transition-state theory on r2SCAN+rVV10 gives the reaction 2 CH3SO3* → C2H6SO3* + SO3* at a full inhibitor layer of methanesulfonic acid (bound by MeSO3H → CH3SO3* + ½ H2; 5.6 per nm²) on bare TiN(100) (1.78 nm² cell) (remark: this method missed its lab check on layers' densities and losses; with estimated vibrations) a decadic logarithm of the prefactor k_0 (in s⁻¹) for the forward step at 250 °C of 13.8 and a log10 of the forward reaction rate constant in s⁻¹, T = 250 °C of -14.7.

transition-state theory on r2SCAN+rVV10 gives the reaction C8H11O2Si* + H* → C6H6 + C2H6O2Si* at a full inhibitor layer of trimethoxy(phenyl)silane (bound by SiPh(OMe)3 + H* → SiC8H11O2* + CH4O; 2.5 per nm²) on a-HfO2 slab with 6.7 surface OH per nm² (1.19 nm² periodic slab model) (remark: this method missed its lab check on layers' densities and losses; one patch of a glass that a learned potential made; other bonds change too; with estimated vibrations) a decadic logarithm of the prefactor k_0 (in s⁻¹) for the forward step at 250 °C of 13.0 and a log10 of the forward reaction rate constant in s⁻¹, T = 250 °C of -3.0.